DFT results

A neutral tungsten vacancy (next to 2 S and 4 Se) in W2Mo3S3Se7 [Cm] (30-atom simulation cell, with respect to the elemental phases) was studied in MS2 (remark: doubtful: it includes the strain energy of another functional's geometry), where its defect formation energy equals 5.37 eV.

A neutral Cu-on-W antisite in WMoCuAl5 [P4/mmm] (32-atom cell, from the pure elements) was studied in optB88-vdW (remark: doubtful: it includes the strain energy of another functional's geometry), where its defect formation energy equals 0.58 eV.

A neutral niobium vacancy in Ti2NbN3 [Immm] (30-atom simulation cell, with respect to the elemental phases) was studied in PET-MAD-S 1.6 (machine-learned potential), where its defect formation energy equals 1.15 eV.

Neutral silicon on the titanium site (next to 3 Ge and 7 Si) in Ti2GeSi3 [C2] (36-atom simulation cell, with respect to the elemental phases) was studied in PET-OMAD-S (machine-learned potential), where its defect formation energy equals 3.86 eV.

Within DFT (PBEsol), neutral hydrogen in an interstitial position in ZrN [P63/mmc] (36-atom supercell, Zr-rich conditions) is found to have a defect formation energy of 0.51 eV.

A neutral boron vacancy (site 2 of 2) in ScTaB4 [Pmmm] (24-atom simulation cell, with respect to the elemental phases) was studied in optB88-vdW (remark: doubtful: it includes the strain energy of another functional's geometry), where its defect formation energy equals 2.97 eV.

Within r2SCAN+D3(BJ), a neutral tellurium vacancy in W2S2SeTe [P3m1] (24-atom simulation cell, with respect to the elemental phases) is found to have a defect formation energy of 1.75 eV.

Within PBE+D3(BJ), a neutral selenium vacancy (site 2 of 3) in ZrPtSe3Te [P3m1] (24-atom simulation cell, with respect to the elemental phases) is found to have a defect formation energy of 1.74 eV.

A neutral zirconium vacancy (site 3 of 3) in Zr4CN3 [P4/mmm] (biaxially strained by +2.4% in the (001) plane, supercell of 32 atoms, pure-element chemical potentials) was studied in DFT (PBEsol) (remark: doubtful), where its defect formation energy equals 5.24 eV.

A neutral Se vacancy in a sheet of GeAsSe (24-atom cell, from the pure elements) was studied in DFT (PBEsol), where its defect formation energy equals 1.31 eV.

Within rev-vdW-DF2, a neutral selenium vacancy in ZrSSe [P3m1] (27-atom simulation cell, with respect to the elemental phases) is found to have a defect formation energy of 2.96 eV.

A neutral oxygen vacancy (next to 3 In and 1 Mg) in InGaMgO4 [R3m] (28-atom simulation cell, with respect to the elemental phases) was studied in DFT (PBEsol), where its defect formation energy equals 4.58 eV.

Within PET-OMAD-S (machine-learned potential), a neutral As vacancy in CaAlAs [P3m1] (27-atom cell, from the pure elements) is found to have a defect formation energy of 2.26 eV.

Within DFT (LDA), a neutral aluminum vacancy (site 6 of 8) in Ti3MoAl8 [Imm2] (24-atom simulation cell, with respect to the elemental phases) (remark: doubtful: it includes the strain energy of another functional's geometry) is found to have a defect formation energy of 1.98 eV.

Within DFT (r2SCAN), neutral silicon on the germanium site in GeSiN2O [Cm] (30-atom simulation cell, with respect to the elemental phases) (remark: doubtful: it includes the strain energy of another functional's geometry) is found to have a defect formation energy of -2.77 eV.

Within SevenNet-l3i5 (machine-learned potential), a neutral tungsten vacancy in W2MoSi6 [Fmmm] (27-atom simulation cell, with respect to the elemental phases) is found to have a defect formation energy of 2.82 eV.

Neutral lithium in an interstitial position in Al4N3P [P3m1] (32-atom simulation cell, with respect to the elemental phases) was studied in DFT (PBE) (remark: doubtful: it includes the strain energy of another functional's geometry), where its defect formation energy equals 1.36 eV.

A neutral phosphorus vacancy in filled skutterudite LaFe4P12 (34-atom simulation cell, with respect to the elemental phases) was studied in DFT (r2SCAN) (remark: doubtful: it includes the strain energy of another functional's geometry), where its defect formation energy equals 2.96 eV.

Within DFT (PBEsol), a neutral Mn interstitial in MnZrO3 [R-3] (40-atom cell, from the pure elements) (remark: doubtful) is found to have a defect formation energy of 4.25 eV.

Within DFT (r2SCAN), a neutral vanadium vacancy (next to 2 Ni, 8 Pt and 2 V) in VPtNi [Pmmm] (36-atom simulation cell, with respect to the elemental phases) (remark: doubtful: it includes the strain energy of another functional's geometry) is found to have a defect formation energy of 2.63 eV.

Within MACE-MPA-0 (machine-learned potential), a neutral nitrogen vacancy in Zr2CN [R-3m] (28-atom simulation cell, with respect to the elemental phases) is found to have a defect formation energy of 3.35 eV.

Within revPBE, a neutral P-on-As antisite in Ga2PAs [P-4m2] (32-atom cell, from the pure elements) (remark: doubtful: it includes the strain energy of another functional's geometry) is found to have a defect formation energy of -0.22 eV.

Within DFT (PBE), neutral tantalum on the tungsten site in TaWTe4 [P-6m2] (24-atom simulation cell, with respect to the elemental phases) (remark: doubtful: it includes the strain energy of another functional's geometry) is found to have a defect formation energy of -0.86 eV.

Within DFT (PBE), neutral oxygen in an interstitial position in HfTiB2 [P21/m] (32-atom simulation cell, with respect to the elemental phases) is found to have a defect formation energy of -3.02 eV.